- Fe₂IrTi (F4̄3m), neutral Fe vacancy (VFe) (next to 4 Fe and 4 Ti), simulation box of 32 atoms: DFT (PBEsol) average outward relaxation of the first-neighbor shell around the defect -0.046 Å, largest host-atom relaxation distance 0.089 Å
- AgAu₅In₆Sn₃ (P1), neutral Sn vacancy (VSn) (site 2 of 3), simulation box of 30 atoms: DFT (r2SCAN) average outward relaxation of the first-neighbor shell around the defect 0.091 Å, largest host-atom relaxation distance 0.251 Å
- Ga₃PtZr₂ (P6₃/mmc), neutral antisite Zr on the Pt sublattice (ZrPt), simulation box of 36 atoms: DFT (r2SCAN) average outward relaxation of the first-neighbor shell around the defect 0.095 Å, largest host-atom relaxation distance 0.095 Å
- MgIn2SnO6 (R3), neutral Sn vacancy, 40-atom cell: DFT (r2SCAN) average outward relaxation of the first-neighbor shell around the defect 0.226 Å, largest host-atom relaxation distance 0.262 Å
- Ni₇Si (Fm3̄m), neutral Si vacancy (VSi), simulation box of 32 atoms: DFT (r2SCAN) average outward relaxation of the first-neighbor shell around the defect -0.018 Å, largest host-atom relaxation distance 0.018 Å
- AlPt₅Sn (P4/mmm), neutral antisite Pt on the Sn sublattice (PtSn), simulation box of 28 atoms: DFT (r2SCAN) average outward relaxation of the first-neighbor shell around the defect -0.027 Å, largest host-atom relaxation distance 0.052 Å
- Ga₂Mg₆Sr (P4/mmm), neutral Mg vacancy (VMg) (site 3 of 3), simulation box of 36 atoms: DFT (r2SCAN) average outward relaxation of the first-neighbor shell around the defect -0.037 Å, largest host-atom relaxation distance 0.099 Å
- orthorhombic BrTl, neutral Br vacancy (VBr), simulation box of 24 atoms: r2SCAN+rVV10 average outward relaxation of the first-neighbor shell around the defect -0.257 Å, largest host-atom relaxation distance 0.674 Å
- GeNi₈ (I4/mmm), neutral Ni vacancy (VNi) (next to 2 Ge and 10 Ni), simulation box of 27 atoms: DFT (r2SCAN) average outward relaxation of the first-neighbor shell around the defect -0.026 Å, largest host-atom relaxation distance 0.049 Å
- BaRh2B2 (I4/mmm), neutral B vacancy, 25-atom cell: DFT (r2SCAN) average outward relaxation of the first-neighbor shell around the defect 0.031 Å, largest host-atom relaxation distance 0.060 Å
- GeNiTi (P31m), neutral Ge vacancy (VGe) (next to 6 Ni and 3 Ti), simulation box of 27 atoms: DFT (r2SCAN) average outward relaxation of the first-neighbor shell around the defect -0.192 Å, largest host-atom relaxation distance 0.504 Å
- FeO₆Pb₂Ta (Amm2), neutral Pb vacancy (VPb), simulation box of 30 atoms: DFT (r2SCAN) (remark: not the ground state) average outward relaxation of the first-neighbor shell around the defect 0.201 Å, largest host-atom relaxation distance 0.231 Å
- Au₄MgScZn₂ (R3̄m), neutral antisite Mg on the Zn sublattice (MgZn), simulation box of 32 atoms: DFT (r2SCAN) average outward relaxation of the first-neighbor shell around the defect -0.003 Å, largest host-atom relaxation distance 0.232 Å
- Hf6NbC7 (R-3m), neutral C vacancy (site 4 of 4), 42-atom cell: DFT (r2SCAN) average outward relaxation of the first-neighbor shell around the defect 0.100 Å, largest host-atom relaxation distance 0.100 Å
- Mo2CoNi (P4/mmm), neutral Co vacancy, 32-atom cell: DFT (r2SCAN) average outward relaxation of the first-neighbor shell around the defect -0.009 Å, largest host-atom relaxation distance 0.083 Å
- Cu₂GeTe₃ (Cc), neutral Te vacancy (VTe) (site 3 of 3), simulation box of 36 atoms: DFT (r2SCAN) average outward relaxation of the first-neighbor shell around the defect 0.299 Å, largest host-atom relaxation distance 0.560 Å
- ordered In₀.₂Al₀.₈P₀.₈As₀.₂ (R3m), neutral In vacancy (VIn), simulation box of 40 atoms: DFT (r2SCAN) average outward relaxation of the first-neighbor shell around the defect -0.174 Å, largest host-atom relaxation distance 0.273 Å
- HfSe₃TaTe (P3m1), neutral Se vacancy (VSe) (site 3 of 3), simulation box of 24 atoms: r2SCAN+D3(BJ) average outward relaxation of the first-neighbor shell around the defect -0.175 Å, largest host-atom relaxation distance 0.209 Å
- ordered In₀.₃₇₅Ga₀.₁₂₅Al₀.₅As (Pm), neutral As vacancy (VAs) (site 8 of 8), simulation box of 32 atoms: DFT (r2SCAN) average outward relaxation of the first-neighbor shell around the defect -0.197 Å, largest host-atom relaxation distance 0.543 Å
- CuMoZr₂ (Fm3̄m), neutral Zr vacancy (VZr), simulation box of 32 atoms: DFT (r2SCAN) average outward relaxation of the first-neighbor shell around the defect -0.019 Å, largest host-atom relaxation distance 0.057 Å
- AgAl₅Ni₄ (P4/mmm), neutral antisite Ni on the Ag sublattice (NiAg), simulation box of 40 atoms: DFT (r2SCAN) average outward relaxation of the first-neighbor shell around the defect -0.076 Å, largest host-atom relaxation distance 0.138 Å
- ZrNbNO3 (P21), neutral O vacancy (next to 1 Nb and 2 Zr), 24-atom cell: hybrid DFT (HSE06) average outward relaxation of the first-neighbor shell around the defect 0.007 Å, largest host-atom relaxation distance 0.130 Å
- CdSnSeTe (R3m), neutral Te vacancy, 28-atom cell: rev-vdW-DF2 average outward relaxation of the first-neighbor shell around the defect 0.691 Å, largest host-atom relaxation distance 0.713 Å
- YInZnS3 (Cmcm), neutral Y-on-Zn antisite, 36-atom cell: hybrid DFT (HSE06) (remark: doubtful: the cell's symmetry or starting geometry may have kept it from a lower structure) average outward relaxation of the first-neighbor shell around the defect 0.018 Å, largest host-atom relaxation distance 1.043 Å
- ClCuH₃N (I2₁3), neutral Cu vacancy (VCu), simulation box of 48 atoms: DFT (r2SCAN) average outward relaxation of the first-neighbor shell around the defect -0.153 Å, largest host-atom relaxation distance 0.250 Å
- CoFeGa₂Hf₂Ir₂ (P4̄m2), neutral antisite Ga on the Fe sublattice (GaFe), simulation box of 32 atoms: DFT (r2SCAN) (remark: doubtful) average outward relaxation of the first-neighbor shell around the defect 0.063 Å, largest host-atom relaxation distance 0.077 Å
- LaLuAl2O6 (Imm2), neutral La vacancy, 40-atom cell: DFT (r2SCAN) average outward relaxation of the first-neighbor shell around the defect 0.056 Å, largest host-atom relaxation distance 0.098 Å
- Ag₄Cu₃ (I4mm), neutral Ag vacancy (VAg) (next to 8 Ag and 5 Cu), simulation box of 35 atoms: DFT (r2SCAN) average outward relaxation of the first-neighbor shell around the defect -0.045 Å, largest host-atom relaxation distance 0.076 Å
- ordered MgGa₁.₅Al₀.₅O₄ (R3m), neutral antisite Mg on the Ga sublattice (MgGa), simulation box of 28 atoms: DFT (r2SCAN) average outward relaxation of the first-neighbor shell around the defect 0.053 Å, largest host-atom relaxation distance 0.065 Å
- In4GaBAs6 (P1), neutral In vacancy (site 2 of 4), 36-atom cell: DFT (r2SCAN) average outward relaxation of the first-neighbor shell around the defect -0.312 Å, largest host-atom relaxation distance 0.567 Å
- NiPd₃Pt₄ (C2/m), neutral Pt vacancy (VPt) (next to 3 Ni, 5 Pd and 4 Pt), simulation box of 32 atoms: DFT (r2SCAN) average outward relaxation of the first-neighbor shell around the defect -0.046 Å, largest host-atom relaxation distance 0.149 Å
- Au₉LaZn₃ (P1̄), neutral antisite La on the Au sublattice (LaAu) (12-fold site), simulation box of 26 atoms: DFT (r2SCAN) average outward relaxation of the first-neighbor shell around the defect 0.121 Å, largest host-atom relaxation distance 0.932 Å